DFT results

Formula; Symmetry; Case; Method; Remark; Result
Br-substituted hydroxylated rutile SnO2(110) (4.7 terminal and 4.7 bridge-bonded OH per nm², 2.3 OH per nm² replaced by Br); -; cell area 1.29 nm²; r²SCAN+rVV10; "from a provisional projection; sensitive to the slab's thickness"; "avg. ICOHP (Sn–O back bonds, intact), before modification, surface Sn binding 1 added Br -4.54 eV; mean ICOHP of the intact Sn–O back bonds after modification, for surface Sn bonded to 1 added Br -4.56 eV"
W(Sn) Σ3 (111)/[1-10] symmetric tilt grain boundary, bcc W host with Sn at the boundary; -; solute on the W site 2.9 Å away from the interface plane, boundary area of 0.70 nm² per solute atom; r2SCAN; this method missed its lab check; segregation energy ΔE_seg from a bulk W substitutional site (negative if bound) -0.21 eV
hydrogen interstitial defect in amorphous In-Ga-Sn oxide of metal composition In:Ga:Sn = 1:1:1; -; +1 charge state, Ga–OH–In hydroxyl, d(Ga–O) = 1.91 Å, d(In–O) = 2.16 Å, d(H···O) = 1.93 Å to the next O; r2SCAN; "a learned potential made the glass; this method's wavenumbers just missed their lab check"; "calculated harmonic O-H stretch frequency 3469 cm⁻¹; oxygen–hydrogen bond length 0.979 angstrom; Bader charge of the hydrogen atom 0.60 e"
amorphous oxide of Ga and Zn in the atomic ratio 1:5; -; "O atom (bonded to 1 Ga and 3 Zn; 2.83 Å from the defect) at an O vacancy (charge 0; the missing O was bonded to 2 Ga and 1 Zn; nearest metals Ga at 1.5 Å, Ga at 1.5 Å, Zn at 2.1 Å, Zn at 3.0 Å and Zn at 3.4 Å)"; HSE06 on r²SCAN geometries; "such values missed their lab check; a learned potential made the glass"; NQCC C_Q for ¹⁷O -2.27 MHz
β-Si3N4; -; vanadium substituting for Si, charge -2, spin 3/2, about Cs symmetry, nucleus: Si with 4 N at 1.64 to 1.77 Å, 2.98 Å from the atom with the most spin; DD-PBE0 on HSE06 geometries; -; integrated spin magnetization in the atom's Voronoi volume 0.006 electrons
non-polar Pbcn phase of HfO2 with 6.25% of the cations replaced by Al and 3.12% by Mo; -; zero stress, one Hf29Al2MoO64 special quasirandom structure (SQS); r2SCAN; not checked against measurements; ΔE relative to the polar Pca2_1 phase -9.6 meV per formula unit
alpha-cristobalite SiO2 (101) surface carrying 4.9 × 10¹⁴ single silanols/cm²; -; "band of the antisymmetric Ir-C stretch of CH bonded to two C and Ir (mixed with the skeletal bend at CH bonded to two C and Ir; rock of CH2 bonded to two C; the higher in wavenumber of 2 such; 2 modes per cell) at the reacting site after the step O-H* + Ir(EtCp)(cod) → O-Ir(cod)* + EtCpH (cod = 1,5-cyclooctadiene), simulation cell of 1.6 nm²"; r²SCAN+rVV10; the product may have lower forms; "mean bond distance of the stretching bonds 2.070 angstrom; Cartesian force constant of the bonded pair projected onto the bond axis 9.8 eV/Å²; proportion of the band due to the named motion 38 %"
reaction Ru(dmpd)2* → Ru(CH3C(CH)CHC(CH2)CH3)(dmpd)* + H* on Ru(0001) precovered with 1.3 dmpd per nm²; -; 1.59 nm² cell, dmpd: 2,4-dimethylpentadienyl; harmonic transition-state theory on rev-vdW-DF2; "this method missed its lab check on clean surfaces' barriers; may be too fast, as any rise to the separated fragments isn't counted"; "base-10 logarithm of the forward reaction rate constant in s⁻¹ at 200 °C 11.8; base-10 logarithm of the forward reaction rate constant in s⁻¹ at 300 °C 12.2; base-10 logarithm of the forward reaction rate constant in s⁻¹ at 400 °C 12.5"
oxidative addition reaction W(CO)5 + H2S → WH(SH)(CO)5 in the gas phase; -; -; transition-state theory with Eckart tunneling on ωB97M-V//ωB97X-D3(BJ); "this method missed its lab check on rates; overstated, as the saddle lies below the reactants; may be far slower at low pressure"; "log₁₀ reaction probability per collision (100 °C, high-pressure limit) -0.4; log₁₀ reaction probability per collision (200 °C, high-pressure limit) -0.9; log₁₀ reaction probability per collision (300 °C, high-pressure limit) -1.3; log₁₀ reaction probability per collision (400 °C, high-pressure limit) -1.6"
amorphous In-Ga-Zn oxide (In:Ga:Zn = 1:4:1); -; O atom (neighbours Ga at 1.82 Å (which has 4 O), Ga at 1.87 Å (5 O), Zn at 1.94 Å (4 O)), defect-free, quenched sample 6; r²SCAN ΔSCF; "not checked against measurements; a learned potential made the glass"; O 1s binding energy relative to the average for oxygen in the defect-free film -0.25 eV
threefold-coordinated Si atom bonded to two Si and one O, close to the HfSiO4/Si(001) interface; -; 0.6 Å into the Si from interface 2, the lower (001) face of Si against HfSiO4, total charge 0, reaction: Si• + HF → Si-F + H; r2SCAN; "one path at one site in one model; not checked against measurements"; reaction energy ΔEr with non-interacting reactants and non-interacting products -0.09 eV
amorphous Ga-Zn oxide (Ga:Zn = 1:1); -; "Zn atom (bonded to 5 O; 3.94 Å from the defect) at an O vacancy (charge 0; the missing O was bonded to 2 Ga and 1 Zn; nearest metals Ga at 1.5 Å, Ga at 1.6 Å, Zn at 2.3 Å, Zn at 3.3 Å and Ga at 3.6 Å)"; r2SCAN; "such values missed their lab check; a learned potential made the glass"; "⁶⁷Zn quadrupolar coupling constant C_Q -9.7 MHz; EFG asymmetry parameter η 0.81"
SiH3Cl adsorbed on Ru/Si-terminated CsCl-type RuSi(110) precovered with 3.1 PF3 per nm²; -; A = 0.97 nm²; rev-vdW-DF2; it may split as it lands; "Bader net charge Q_ads 0.07 e; adsorption-induced work function change -0.02 eV; highest harmonic vibrational frequency of the adsorbate 2176 cm⁻¹"
[Bi(C2H3O2)(OH)(H2O)4]+ (solvent: water); -; "pentagonal pyramidal, singlet, ligand bound by 1 carboxyl O; ligand, in any protonation state: acetate"; ωB97M-V/SMD//B3LYP-D4 with no outer waters; -; "Bi partial atomic charge (IAO) 1.77 e; total IAO partial charge on acetate -0.63 e; IAO charge per coordinated H2O (avg.) 0.10 e; net charge of the coordinated OH group in the intrinsic atomic orbital basis -0.54 e; maximum hydrogen IAO charge 0.430 e"
Au(001)/PbTiO3(001)/SrRuO3(001) capacitor, listed top to bottom, with SrO-ended SrRuO3 and tetragonal P4mm PbTiO3, in short circuit; -; 17 cation planes ending in TiO2, cubic perovskite SrRuO3 and fcc Au electrodes coherently matched to the film, abrupt single-domain model, P pointing from the top interface toward the bottom, plane 1 next to the top interface; r²SCAN+rVV10; "not checked against measurements; the top electrode is strained by up to 5.7%"; "out-of-plane polar cation–anion displacement in cation layer 13 0.23 angstrom; out-of-plane polar cation–anion displacement in cation layer 14 0.28 angstrom; out-of-plane polar cation–anion displacement in cation layer 15 0.22 angstrom; out-of-plane polar cation–anion displacement in cation layer 16 0.27 angstrom; out-of-plane polar cation–anion displacement in cation layer 17 0.17 angstrom"
TiC; Fm-3m; Nb substituting for Ti; optB86b-vdW on r²SCAN geometries; not checked against measurements; heat of solution of niobium (references: bulk Nb and bulk Ti) 0.26 eV